Simulation summary

PBEsol gives a cryolite-type Na3ScF6(001) slab (12.2 Å slab) an electron affinity χ of 1.1 eV.
PBEsol gives the (100) surface of MgCdO2 [Pmmn] (9.4 Å film) an electron affinity χ of 4.4 eV.
HSE03 gives a FrLiHgSe2(100) slab [I-4m2, tetragonal] (8.8 Å slab) an electron affinity χ of 3.3 eV.
LDA gives a 2D sheet of In2PbF4 [I4/mmm, tetragonal] (3-layer) an electron affinity χ of 3.9 eV.
HSE06 gives a Cr2Ag2SbS6(010) slab [C2/m, monoclinic] (5.4 Å slab) an electron affinity χ of 4.6 eV.
HSE06 predicts that the (001) surface of BiAsS3 [Pnma] (6.5 Å film) has an electron affinity χ of 4.5 eV.
HSE06 predicts that a Mg4VO5(001) slab [I4/m, tetragonal] (6.4 Å slab) (remark: not the ground state) has an electron affinity χ of 1.4 eV.
r2SCAN+D3(BJ) predicts that a 2D sheet of ZrSnS4 [Cm, monoclinic] (2-layer) has an electron affinity χ of 6.3 eV.
LAK gives a LiMgH3(11-20) slab [R-3, rhombohedral] (5.0 Å slab) an electron affinity χ of 1.8 eV.
PBEsol predicts that an ordered In0.5Ga0.5P(11-20) slab [P3m1, trigonal] (8.0 Å slab) has an electron affinity χ of 3.8 eV.
mBEEF predicts that a 2D sheet of Te2SeO7 has an electron affinity χ of 5.1 eV.
HISS predicts that a 2D sheet of Mn2CoO6 has an electron affinity χ of 6.4 eV.
LDA predicts that a K3InBr4(100) slab [I4/mmm, tetragonal] (9.8 Å slab) has an electron affinity χ of 2.3 eV.
r2SCAN gives a CaAuAs(11-20) slab [P63mc, hexagonal] (8.8 Å slab) an electron affinity χ of 3.3 eV.
HSE06@PBE predicts that an ordered Ga0.8Al0.2As(100) slab [Imm2, orthorhombic] (6.0 Å slab) has an electron affinity χ of 4.6 eV.
vdW-DF-C09 gives substitutional Sn on the Hf site (Sn_Hf) (next to 2 S and 4 Se) in a sheet of Hf2Zr3S7Se3 (1 out of 4) an electron affinity χ of 5.7 eV.
r2SCAN gives a beta-RbCrCl3(100) slab (18.0 Å slab) (remark: not the ground state) an electron affinity χ of 2.9 eV.
HISS gives the (110) surface of PdAg2F5 [C2/c] (9.6 Å film) an electron affinity χ of 6.1 eV.
PBEsol predicts that a BaZnOS(100) slab [Pca21, orthorhombic] (12.5 Å slab) has an electron affinity χ of 2.4 eV.
PBEsol predicts that a CdS(11-20) slab [R3m, rhombohedral] (8.2 Å slab) has an electron affinity χ of 4.3 eV. Experiment gives CdS (P63mc) an electron affinity of 4.5 eV (n-type).
r2SCAN gives a SrAuAs(110) slab [I41md, tetragonal] (12.4 Å slab) an electron affinity χ of 3.4 eV.
WC gives an ordered Cd0.8Hg0.2S(100) slab [Imm2, orthorhombic] (8.3 Å slab) an electron affinity χ of 4.2 eV.
r2SCAN predicts that the (100) surface of Cs4RhO4 [I4/m] (8.6 Å film) (remark: not the ground state) has an electron affinity χ of 1.0 eV.
HSE06 predicts that a Ga4Al2AsSb5(100) slab [C2, monoclinic] (19.2 Å slab) has an electron affinity χ of 4.0 eV.